compound; space group; system; theory; remark; calculated bandgap energy [eV]
In₄BPAs₄; Imm2; -; HSE; doubtful; 0.23
barium fluorotitanate; R3̄m; +1.2% [112̄0] uniaxial strain; PBEsol+SOC; -; 4.55
half-Heusler TaPtGa; -; -; B1WC; -; 1.79
MgCdZnO₃; P3m1; pressure: 15 GPa; HSE; -; 1.96